Calculated properties

surface-bound C₆H₆ on the (101̄5) facet of ruthenium, surface cell area 1.35 nm² by rev-vdW-DF2 => work function at a coverage of 3.0 per nm² 3.62 eV, Δq_Bader per adsorbate (mean, negative for electron gain) at 3.0 nm⁻² -0.50 e
CoSi (P2₁3), free-standing 0.66 nm thick (100) film, film of 12 atomic layers, two mixed Co/Si surfaces cut 0.87 Å above the underlying Co/Si layer, top surface covered with an ordered oxygen adlayer of 5.2 atoms nm⁻² by r²SCAN (remark: this method missed its lab check on elements' work functions; magnetic here, unlike the bulk, perhaps spuriously) => average work function of the top and bottom surfaces 4.90 eV
surface-bound AlF on the (321) facet of molybdenum, surface cell area 1.11 nm² by rev-vdW-DF2 (remark: lies above a mixture of thinner and denser layers in rev-vdW-DF2) => work function at a coverage of 11.7 per nm² 5.60 eV, Δq_Bader per adsorbate (mean, negative for electron gain) at 11.7 nm⁻² 0.35 e
N adatom overlayer on Al/Ni-terminated NiAl(110), surface cell area 0.94 nm² by rev-vdW-DF2 (remark: the surface itself rearranges) => work function at a coverage of 6.4 per nm² 4.87 eV, Δq_Bader per adsorbate (mean, negative for electron gain) at 6.4 nm⁻² -1.85 e, work function at a coverage of 10.7 per nm² 4.84 eV, Δq_Bader per adsorbate (mean, negative for electron gain) at 10.7 nm⁻² -1.84 e
pseudomorphic Rh overlayer on bare WC(0001)-W, film thickness of 2 monolayers by r2SCAN+rVV10 => electron work function 4.88 eV, min. distance, first deposited layer to substrate tungsten atoms 2.66 Å, atoms-in-molecules (AIM) charge per atom of the first layer -0.32 e, magnitude of the topmost atomic layer's Hirshfeld magnetic moment per atom (spin only) 1.28 Bohr magnetons, first moment of the top layer's d-projected DOS relative to EF -1.55 eV
Ag(111) surface carrying 4.6 adsorbed iodine atoms per nm², with no termination before adsorption, 0.86 nm² surface cell by r2SCAN+rVV10 (remark: this method missed its lab check on level shifts) => electron work function 5.03 eV, change in work function from the unmodified surface 0.53 eV
pseudomorphic Au on Ag(110), 3 monolayers by r2SCAN+rVV10 => electron work function 5.06 eV, min. distance, first deposited layer to substrate silver atoms 2.86 Å, atoms-in-molecules (AIM) charge per atom of the first layer -0.14 e, magnitude of the topmost atomic layer's Hirshfeld magnetic moment per atom (spin only) 0.00 Bohr magnetons, first moment of the top layer's d-projected DOS relative to EF -3.49 eV
Os (P6₃/mmc), free-standing 1.19 nm thick (10-10) film, atomic layers: 10, termination: Os (both surfaces), as-cut outer layer spacing: 0.79 Å by PBEsol on rescaled r2SCAN geometries (remark: this method missed its lab check on elements' work functions) => Φ 5.20 eV
MoP (P6̄m2), free-standing 0.48 nm thick (0001) film, 3-atomic-layer slab with two P-terminated surfaces by RPBE on rescaled r2SCAN geometries (remark: this method missed its lab check on elements' work functions) => Φ 5.39 eV
Al(100) surface carrying 18.9 adsorbed oxygen atoms per nm², with no termination before adsorption, 1.27 nm² surface cell by rev-vdW-DF2//r2SCAN+rVV10 (remark: a rebuilt layer, which a real surface needn't reach; r2SCAN+rVV10 missed its lab check on level shifts) => electron work function 3.75 eV, change in work function from the unmodified surface -0.69 eV
atomic carbon overlayer on the Si/Ti-terminated (131) surface of C54-phase TiSi₂ (a < b < c setting), surface cell area 1.11 nm² by rev-vdW-DF2 (remark: the surface itself rearranges) => work function at a coverage of 0.9 per nm² 4.40 eV, Δq_Bader per adsorbate (mean, negative for electron gain) at 0.9 nm⁻² -2.23 e, work function at a coverage of 5.4 per nm² 4.80 eV, Δq_Bader per adsorbate (mean, negative for electron gain) at 5.4 nm⁻² -2.21 e, work function at a coverage of 7.2 per nm² 4.75 eV, Δq_Bader per adsorbate (mean, negative for electron gain) at 7.2 nm⁻² -2.29 e
RuAl (Pm3̄m), free-standing 0.45 nm thick (100) film, 3-atomic-layer slab with two Al-terminated surfaces by RPBE on rescaled r2SCAN geometries (remark: this method missed its lab check on elements' work functions) => Φ 3.49 eV
Ir (Fm-3m), free-standing 0.44 nm diameter [111] nanowire, 7 atoms per repeat by PBEsol on rescaled r2SCAN geometries (remark: this method missed its lab check on elements' work functions; counted from a Fermi level inside its gap) => Φ 4.95 eV
C5H5 adsorbed on Rh(211), surface cell area 1.07 nm² by rev-vdW-DF2 (remark: a forced packing, past saturation) => work function at a coverage of 4.7 per nm² 4.31 eV, Δq_Bader per adsorbate (mean, negative for electron gain) at 4.7 nm⁻² -0.24 e
W (Im3̄m), free-standing 1.28 nm diameter [110] nanowire, 36 atoms/cell by r²SCAN (remark: this method missed its lab check on elements' work functions; magnetic here, unlike the bulk, perhaps spuriously) => Φ 4.23 eV
fully strained (unrelaxed in-plane) epitaxial Ti layer on Pt(110), film thickness 1 ML by r2SCAN+rVV10 (remark: the program warned about an electronic state; the slab's magnetism may be an artefact) => electron work function 3.36 eV, min. distance, first deposited layer to substrate platinum atoms 2.54 Å, atoms-in-molecules (AIM) charge per atom of the first layer 1.24 e, magnitude of the topmost atomic layer's Hirshfeld magnetic moment per atom (spin only) 0.92 Bohr magnetons, first moment of the top layer's d-projected DOS relative to EF 0.77 eV
Cu (Fm3̄m), free-standing 0.76 nm thick (110) film, 6 atomic planes, ordered array of 5.5 N adatoms per nm² on the upper surface by PBEsol on rescaled r2SCAN geometries (remark: this method missed its lab check on elements' work functions) => average work function of the top and bottom surfaces 4.64 eV
F adsorbed on clean cubic TaN(100), coverage 10.4 nm⁻², 0.77 nm² surface cell by RPBE//r2SCAN+rVV10 (remark: r2SCAN+rVV10's magnetism here may be an artefact; the slab may be too thin; the starting surface has a lower form) => electron work function 6.73 eV, change in work function from the unmodified surface 3.79 eV
TiAl (P4/mmm), free-standing 0.61 nm thick (001) film, 3 atomic layers thick, Al-terminated on both sides, indices refer to the four-atom unit cell by r²SCAN (remark: this method missed its lab check on elements' work functions) => Φ 3.98 eV
NiSi2 (Fm-3m), free-standing 1.26 nm thick (100) film, 9 atomic layers, both faces Si-terminated by PBEsol on rescaled r2SCAN geometries (remark: this method missed its lab check on elements' work functions) => Φ 4.76 eV
surface-bound CH₃C on the mixed Al/Co-terminated (110) plane of CoAl, surface cell area 0.91 nm² by rev-vdW-DF2 (remark: a forced packing, past saturation) => work function at a coverage of 9.9 per nm² 3.31 eV, Δq_Bader per adsorbate (mean, negative for electron gain) at 9.9 nm⁻² -0.92 e
Mo₂N (I4₁/amd), free-standing 0.57 nm diameter [100] nanowire, 9-atom Mo₆N₃ repeat unit by RPBE on rescaled r2SCAN geometries (remark: this method missed its lab check on elements' work functions; partly reconstructed from the ideal cut; counted from a Fermi level inside its gap) => Φ 3.77 eV
PtAl (P213), free-standing 1.46 nm thick (100) film, 12 atomic layers, both faces Al/Pt-terminated and cut 0.92 Å above the next Al/Pt layer by RPBE on rescaled r2SCAN geometries (remark: this method missed its lab check on elements' work functions) => Φ 4.35 eV
Ta (Im3̄m), free-standing 1.17 nm thick (110) film, 5 atomic planes, ordered array of 6.5 N adatoms per nm² on the upper surface by r²SCAN (remark: this method missed its lab check on elements' work functions) => average work function of the top and bottom surfaces 4.74 eV
surface-bound CO on the mixed N/Ti-terminated (100) plane of TiN, surface cell area 1.07 nm² by rev-vdW-DF2 => work function at a coverage of 0.9 per nm² 3.45 eV, Δq_Bader per adsorbate (mean, negative for electron gain) at 0.9 nm⁻² -0.27 e, work function at a coverage of 3.7 per nm² 3.99 eV, Δq_Bader per adsorbate (mean, negative for electron gain) at 3.7 nm⁻² -0.23 e, work function at a coverage of 5.6 per nm² 4.23 eV, Δq_Bader per adsorbate (mean, negative for electron gain) at 5.6 nm⁻² -0.22 e
pseudomorphic Zn overlayer on bare TiN(111)-Ti, film thickness of 3 monolayers by r2SCAN+rVV10 (remark: the slab's magnetism may be an artefact) => electron work function 4.46 eV, min. distance, first deposited layer to substrate titanium atoms 2.76 Å, atoms-in-molecules (AIM) charge per atom of the first layer -0.46 e, magnitude of the topmost atomic layer's Hirshfeld magnetic moment per atom (spin only) 0.00 Bohr magnetons
MoSi₂ (I4/mmm), free-standing 1.81 nm thick (110) film, 8 ML thick by RPBE on rescaled r2SCAN geometries (remark: this method missed its lab check on elements' work functions) => Φ 4.00 eV
IrAl (Pm3̄m), free-standing 0.44 nm diameter [111] nanowire, 6-atom Al₃Ir₃ repeat unit by PBEsol on rescaled r2SCAN geometries (remark: this method missed its lab check on elements' work functions) => Φ 4.80 eV
coherent epitaxial Ir layer on clean TiN(100), film thickness of 3 monolayers by r2SCAN+rVV10 => electron work function 5.86 eV, min. distance, first deposited layer to substrate nitrogen atoms 2.02 Å, atoms-in-molecules (AIM) charge per atom of the first layer -0.24 e, magnitude of the topmost atomic layer's Hirshfeld magnetic moment per atom (spin only) 0.00 Bohr magnetons, first moment of the top layer's d-projected DOS relative to EF -1.83 eV
Al3Sc (Pm-3m), free-standing 3.07 nm thick (111) film, 13 atomic layers, with 3.5 N atoms/nm² adsorbed in an ordered layer on the top face by RPBE on rescaled r2SCAN geometries (remark: this method missed its lab check on elements' work functions) => average work function of the top and bottom surfaces 4.37 eV
pseudomorphic Cu on Ag(110), 2 monolayers by r2SCAN+rVV10 (remark: two layers have merged into one denser, buckled layer) => electron work function 4.63 eV, min. distance, first deposited layer to substrate silver atoms 2.67 Å, atoms-in-molecules (AIM) charge per atom of the first layer 0.01 e, magnitude of the topmost atomic layer's Hirshfeld magnetic moment per atom (spin only) 0.00 Bohr magnetons, first moment of the top layer's d-projected DOS relative to EF -2.26 eV